First-principles data

DFT-PBE run on Co-Al-Fe compound Co₄Al₃Fe (space group Im3̄m, no. 229) finished: density of states within about 0.4 eV of the Fermi level = 0.482 states/eV per atom, spin polarisation near the Fermi level = 27.01 %, largest spin moment on one atom = 2.675 μB
DFT-r2SCAN run on lead tin niobium oxide (Pb₃SnNb₂O₉) (space group P4/mmm, no. 123) finished: density of states within about 0.4 eV of the Fermi level = 0.283 states/eV per atom
DFT-PBEsol run on molybdenum rhenium oxide (MoRe₂O₉) (space group P4/mmm, no. 123), +2% (100) biaxial strain (remark: doubtful) finished: density of states within about 0.4 eV of the Fermi level = 0.180 states/eV per atom, energy relative to the unstrained cell = 20.09 meV/atom
MS2 run on strontium iron oxide (Sr₃Fe₂O₆) (space group I4/mmm, no. 139) finished: density of states within about 0.4 eV of the Fermi level = 0.239 states/eV per atom, spin polarisation near the Fermi level = -55.55 %, largest spin moment on one atom = 0.979 μB
DFT-PBEsol run on NbHfSiGeO₈ (space group Cm, no. 8) finished: density of states within about 0.4 eV of the Fermi level = 0.250 states/eV per atom
DFT-PBE run on ordered Zr₀.₂₅Ti₁.₇₅N (space group Amm2, no. 38), -1% uniaxial deformation along [001] finished: density of states within about 0.4 eV of the Fermi level = 0.530 states/eV per atom, energy relative to the unstrained cell = 1.401 meV/atom, uniaxial stress, positive in tension = -3.603 GPa
vdW-DF-C09 run on SnWS₃Te (space group P2₁/m, no. 11) finished: density of states within about 0.4 eV of the Fermi level = 0.371 states/eV per atom
PBE+D3(BJ) run on Sn2CuO3 (space group Cmm2) finished: density of states within about 0.4 eV of the Fermi level = 0.271 states/eV per atom
r²SCAN+D3(BJ) run on ReNbS₂Te₂ (space group Pmn2₁, no. 31), -1.2% (001) biaxial strain finished: density of states within about 0.4 eV of the Fermi level = 0.299 states/eV per atom, energy relative to the unstrained cell = 4.075 meV/atom, mean in-plane stress, positive in tension = -2.439 GPa
DFT-r2SCAN run on titanium nickel silicide (Ti₇NiSi₈) (space group Pm, no. 6), -2.4% (001) biaxial strain finished: density of states within about 0.4 eV of the Fermi level = 0.497 states/eV per atom, energy relative to the unstrained cell = 15.36 meV/atom, mean in-plane stress, positive in tension = -7.291 GPa
DFT-PBE run on Hf-Ga compound Hf₅Ga₃ (space group P6₃/mcm, no. 193), (0001)-plane biaxial strain: +2.4%, cell clamped out of plane finished: density of states within about 0.4 eV of the Fermi level = 0.742 states/eV per atom
DFT-PBEsol run on sodium nickel chloride (Na₂NiCl₄) (space group I4₁/amd, no. 141), NM calculation (remark: doubtful) finished: density of states within about 0.4 eV of the Fermi level = 0.934 states/eV per atom
DFT (LDA) run on manganese vanadium oxide (MnVO₄) (space group Cmcm, no. 63), uniaxial strain ∥ [100]: +3%, transverse dimensions constant finished: density of states within about 0.4 eV of the Fermi level = 0.436 states/eV per atom, spin polarisation near the Fermi level = -66.68 %, largest spin moment on one atom = 1.958 μB, uniaxial stress, positive in tension = 7.881 GPa
DFT (LDA) run on ReMoS₂Se₂ (space group P3m1, no. 156) finished: density of states within about 0.4 eV of the Fermi level = 0.468 states/eV per atom, largest spin moment on one atom = 0.004 μB
DFT-PBEsol run on titanium vanadium aluminum carbide (Ti₃V₃Al₂C₄) (space group P3m1, no. 156), in the unit cell of Ti₃Nb₃Al₂C₄ finished: density of states within about 0.4 eV of the Fermi level = 0.441 states/eV per atom
DFT (LDA) run on spinel VMg₂O₄, AFM, alternating (001) planes (remark: doubtful: the average over energy may be far from the value at the Fermi level itself, and can even change the other way) finished: density of states within about 0.4 eV of the Fermi level = 0.390 states/eV per atom
DFT-PBE run on WGe₂SiO₈ (space group Immm, no. 71), -1.2% (001) biaxial strain finished: density of states within about 0.4 eV of the Fermi level = 0.233 states/eV per atom, energy relative to the unstrained cell = 5.251 meV/atom, mean in-plane stress, positive in tension = -6.794 GPa
DFT-PBE run on CuSeS (space group Pca21), +1% biaxial strain in the (001) plane finished: density of states within about 0.4 eV of the Fermi level = 0.571 states/eV per atom, energy relative to the unstrained cell = 1.072 meV/atom, mean in-plane stress, positive in tension = 0.954 GPa
DFT-PBE run on Ga₂InBP₄ (space group P3m1, no. 156), P3m1 site ordering, fraction of unlike pairs = 20% finished: density of states within about 0.4 eV of the Fermi level = 0.058 states/eV per atom
DFT-PBEsol run on strontium niobium tin oxide (Sr₃Nb₂SnO₉) (space group P4/mmm, no. 123) finished: density of states within about 0.4 eV of the Fermi level = 0.178 states/eV per atom
PBE+D3(BJ) run on MoVSSeTe₂ (space group P3m1, no. 156), under an applied pressure of 1.5 GPa finished: density of states within about 0.4 eV of the Fermi level = 0.353 states/eV per atom, spin polarisation near the Fermi level = -24.01 %, largest spin moment on one atom = 0.668 μB
PBE+D3(BJ) run on ordered SnS₀.₅Se₁.₅ (space group P3̄m1, no. 164) (remark: doubtful) finished: density of states within about 0.4 eV of the Fermi level = 0.391 states/eV per atom
WC run on Mn6FeNi7 (space group P4/mmm), -4.5% biaxial strain in the (001) plane finished: density of states within about 0.4 eV of the Fermi level = 0.809 states/eV per atom, spin polarisation near the Fermi level = -40.38 %, largest spin moment on one atom = 3.484 μB
DFT (LDA) run on LiFeNbO4 (space group Imma), -1.2% uniaxial strain along [100] (remark: doubtful) finished: density of states within about 0.4 eV of the Fermi level = 0.378 states/eV per atom, spin polarisation near the Fermi level = -73.15 %
GFN1-xTB (tight binding) run on Ge₂Si₅C₅ (space group P3m1, no. 156) (remark: doubtful: it relaxed to a cell whose proportions differ from the given one's by over 8%) finished: density of states within about 0.4 eV of the Fermi level = 0.239 states/eV per atom
DFT-r2SCAN run on ordered ZrS₀.₅Te₁.₅ (space group P3̄m1, no. 164), in the unit cell of Mo₂STe₃ (remark: doubtful) finished: density of states within about 0.4 eV of the Fermi level = 0.841 states/eV per atom
DFT-r2SCAN run on W2MoN3 (space group Amm2) finished: density of states within about 0.4 eV of the Fermi level = 0.514 states/eV per atom, energy relative to the Imm2 order with 50% unlike pairs = -2.843 meV/atom
DFT (LDA) run on PtNi6CuAl8 (space group Pmmm), -1% uniaxial strain along [001] finished: density of states within about 0.4 eV of the Fermi level = 0.340 states/eV per atom, energy relative to the unstrained cell = 0.197 meV/atom, uniaxial stress, positive in tension = -0.724 GPa
PBE+D3(BJ) run on Ag3CuIn8 (space group C222), -2.4% uniaxial strain along [100], other dimensions held finished: density of states within about 0.4 eV of the Fermi level = 0.360 states/eV per atom
SCAN run on nickel silicide (Ni₇Si₄) (space group P6̄m2, no. 187), (0001)-plane biaxial strain: +3%, cell clamped out of plane finished: density of states within about 0.4 eV of the Fermi level = 0.504 states/eV per atom
r²SCAN+rVV10 run on MoWP₂I₂ (space group Pmc2₁, no. 26), +1% uniaxial deformation along [001] finished: density of states within about 0.4 eV of the Fermi level = 0.550 states/eV per atom
DFT-r2SCAN run on Sn₃Si₃C₂Ge₄ (space group Pmm2, no. 25), +1% (100) biaxial strain finished: density of states within about 0.4 eV of the Fermi level = 0.125 states/eV per atom, energy relative to the unstrained cell = 2.022 meV/atom, mean in-plane stress, positive in tension = 1.652 GPa